Simulation summary

Q: What does r²SCAN+rVV10 give for Mg14SnTe16 [Cm, No. 8]?
A: The E_f is -0.91 eV/atom.

Task: estimate the r²SCAN+rVV10 result for CdCl2CuHO [P-3m1, No. 164].
Answer: magnetization M 0.00 μB/atom

Q: What does r²SCAN give for a Ga2S5Zn2(101) slab [P1, No. 1]?
A: The surface energy σ is 0.53 J m⁻².

Task: estimate the r²SCAN result for Ge4O18Si5 [C2, No. 5].
Answer: compression modulus 42 GPa

Task: estimate the r²SCAN result for B12FHfN2Sc8 [R3m, No. 160] (remark: the magnetic order is undecided).
Answer: maximum local moment m_max 0.21 μB, magnetization 0.04 T and magnitude of the spin polarization at the Fermi level 8 %

Q: What does r²SCAN give for Al2CFe6 [Fm-3m, No. 225]?
A: The maximum local moment m_max is 2.39 μB, the magnetization is 0.00 T, the magnitude of the spin polarization at the Fermi level is 0.00 % and the energy of the lowest non-ferromagnetic order relative to the ferromagnetic state is -5 meV per magnetic atom.

Task: estimate the r²SCAN+U result for AgF6Mn [P-1, No. 2].
Answer: average volume per atom 12.7 Å3/atom

Q: What does r²SCAN give for the (110) surface of Ca5MgWO6F6 [P1] (remark: perhaps lowered by a distortion)?
A: The surface energy σ is 0.73 J m⁻².

Task: estimate the r²SCAN result for C27SmTa26 [Fm-3m, No. 225].
Answer: volumetric mass density 14.12 g/cc and N(E_F) 0.295 per eV per atom

Q: What does r²SCAN+U give for delafossite CuRhO2 [R-3m]?
A: The E_f is -0.88 eV/atom.

Q: What does r²SCAN give for a Ge8Mn9Pd10(10-11) slab [R3m, No. 160]?
A: The surface energy σ is 1.11 J m⁻².

Task: estimate the r²SCAN result for SrNb2O4 [Pmmn].
Answer: compression modulus 159 GPa

Task: estimate the r²SCAN result for Ac2GaN2 [Cmcm].
Answer: E_f -1.13 eV/atom

Task: estimate the r²SCAN result for As2Ba4Se [I-42d, No. 122].
Answer: G-modulus 19 GPa and elastic modulus 48 GPa

Task: estimate the r²SCAN result for GaLiMgSe4Sr [I-4, No. 82].
Answer: volumetric mass density 4.22 g/cc and cohesive energy (E_coh) 3.70 eV/atom

Q: What does HSE06 with spin-orbit coupling give for Cu2MgSiTe4 [Pc, No. 7]?
A: The difference between the direct and fundamental band gaps (HSE06+SOC) is 0.20 eV and the E_g(HSE06) − E_g(HSE06+SOC) is 0.22 eV.

Q: What does r²SCAN give for a Ge3ScTa4(213) slab [I4/mcm, No. 140]?
A: The surface energy σ is 1.87 J m⁻².

Q: What does HSE06+D3 give for CuInP4Si2 [I-42m, No. 121]?
A: The computed E_g^dir is 1.17 eV, the computed band gap with SOC is 0.99 eV, the volumetric mass density is 3.94 g/cc and the E_compound − E_competing phases is 53 meV/atom.

Q: What does vdW-DF3-opt2 give for Br4Mg2Sb [R-3m, No. 166]?
A: The magnetization M is 0.00 μB/atom.

Task: estimate the r²SCAN+U result for Ca2Co3O8 [P2/c, No. 13].
Answer: compression modulus 141 GPa

Task: estimate the r²SCAN+U result for Al7Cr7GeO48Sb8Tl [C2, No. 5].
Answer: compression modulus 228 GPa

Task: estimate the r²SCAN result for the (10-11) surface of Cu15O8 [R-3m].
Answer: WF 4.82 eV

Q: What does a hydrogen-like model (on r²SCAN+rVV10's band mass) give for Na on Cd's site in Cd2ZnTe2Se [Cmc21] (remark: a hydrogen-like estimate)?
A: The ionisation energy of the defect's deepest level with respect to the closer band edge is 0.06 eV and the acceptor ionization energy is 0.06 eV.

Task: estimate the r²SCAN result for Ge2SbY3 [Pmmn, No. 59].
Answer: magnetization M 0.00 μB/atom